Compound	System	Method	²³Na nuclear quadrupole coupling constant [MHz]	net spin within the atom's Voronoi cell [electrons]
hexagonal gallium nitride	Na_Ga, charge +1, spin 3/2, about C3v symmetry, nucleus: Na with 4 N at 2.22 to 2.23 Å, part of the defect, 2.23 Å from the atom with the most spin	r²SCAN on HSE06 geometries	-1.38	0.063